Comparing methods with experiment: density

CrBe12 (I4/mmm): calculated: PBEsol 2.492 g/cm³; r²SCAN 2.47 g/cm³ | measured: 2.43 g/cm³ (298 K); 2.437 g/cm³ (X-ray density)
rock-salt CaTe (Fm-3m): calculated: r²SCAN 4.29 g/cm³; r²SCANh 4.28 g/cm³; HSE06 4.29 g/cm³; PBE0 4.29 g/cm³; PBE 4.251 g/cm³ | measured: 4.33 g/cm³ (B1)
CsBi4Te6 (C2/m): calculated: HSE06 6.926 g/cm³; r²SCAN+rVV10 7.07 g/cm³ | measured: 7.088 g/cm³ (single crystal, 293 K, X-ray density, single-crystal X-ray diffraction)
Ca3MgSi2O8 (P21/c): calculated: HSE06 3.31 g/cm³; r²SCAN 3.33 g/cm³ | measured: 3.33 g/cm³ (merwinite)